{"compound": "MgTaCo2", "space_group": "P4/mmm", "method": "DFT-LDA", "N(E) within ~0.2 eV of EF [states/eV per atom]": 0.924, "average Fermi velocity [10⁵ m/s]": 2.555, "spin polarization near EF [%]": 1.50, "highest spin magnetic moment among all atomic sites [μ_B]": 0.059}
{"compound": "NbTi2InB", "space_group": "P4/mmm", "method": "r2SCAN meta-GGA", "N(E) within ~0.2 eV of EF [states/eV per atom]": 0.690, "polarization-averaged intraband plasma energy [eV]": 2.934, "unscreened plasma energy in the basal plane [eV]": 2.754, "Drude plasma energy ħω_p along the c axis [eV]": 3.264, "product of resistivity and electron mean free path, averaged over directions [10⁻¹⁶ Ω m²]": 15.65, "bulk resistivity × MFP, basal plane [10⁻¹⁶ Ω m²]": 18.21}
{"compound": "WRu₂Ni", "space_group": "#139", "method": "DFT (PBEsol)", "N(E) within ~0.2 eV of EF [states/eV per atom]": 1.063, "average Fermi velocity [10⁵ m/s]": 3.946}
{"compound": "Zr₄PdAg", "space_group": "#123", "method": "r2SCAN meta-GGA", "N(E) within ~0.2 eV of EF [states/eV per atom]": 0.494, "polarization-averaged intraband plasma energy [eV]": 3.796, "unscreened plasma energy in the basal plane [eV]": 4.073, "Drude plasma energy ħω_p along the c axis [eV]": 3.168, "product of resistivity and electron mean free path, averaged over directions [10⁻¹⁶ Ω m²]": 18.12, "bulk resistivity × MFP, basal plane [10⁻¹⁶ Ω m²]": 15.24}
{"compound": "Ta₃Ru₄Cu", "space_group": "#47", "system": "uniaxial strain ε = +1.5% along [001]", "method": "DFT (PBEsol)", "N(E) within ~0.2 eV of EF [states/eV per atom]": 0.358, "ΔE vs. the undeformed cell [meV atom⁻¹]": 2.273, "σ_uniaxial (tensile > 0) [GPa]": 3.398}
{"compound": "In₄NPAs₂", "space_group": "#160", "system": "uniaxial strain ε = +2% along [11̄00]", "method": "optB88-vdW", "N(E) within ~0.2 eV of EF [states/eV per atom]": 0.094}
{"compound": "Ca₂AuCu", "space_group": "#225", "method": "HSE06 hybrid DFT", "N(E) within ~0.2 eV of EF [states/eV per atom]": 0.688, "average Fermi velocity [10⁵ m/s]": 6.431, "Hill shear modulus [GPa]": 18.29, "Young's modulus (Voigt–Reuss–Hill average) [GPa]": 47.87, "C11 [GPa]": 64.73, "C12 [GPa]": 30.17}
{"compound": "Sr₂Au₃Ge", "space_group": "#166", "method": "r2SCAN meta-GGA", "N(E) within ~0.2 eV of EF [states/eV per atom]": 0.378, "Hill shear modulus [GPa]": 24.40, "Young's modulus (Voigt–Reuss–Hill average) [GPa]": 65.68, "C11 [GPa]": 106.2, "C12 [GPa]": 52.03, "C13 [GPa]": 55.41}
{"compound": "MoCo", "space_group": "P4/mmm", "system": "on the lattice of MoIr", "method": "optB88-vdW", "N(E) within ~0.2 eV of EF [states/eV per atom]": 0.886, "average Fermi velocity [10⁵ m/s]": 4.189, "highest spin magnetic moment among all atomic sites [μ_B]": 0.000}
{"compound": "TaAu₂Cu", "space_group": "#123", "method": "mBEEF", "N(E) within ~0.2 eV of EF [states/eV per atom]": 0.470, "average Fermi velocity [10⁵ m/s]": 7.126}
{"compound": "TiNbGe", "space_group": "#139", "method": "HSEsol", "N(E) within ~0.2 eV of EF [states/eV per atom]": 0.442}
{"compound": "NiAs-type PtSn", "space_group": "#194", "method": "mBEEF", "N(E) within ~0.2 eV of EF [states/eV per atom]": 0.336, "average Fermi velocity [10⁵ m/s]": 10.51}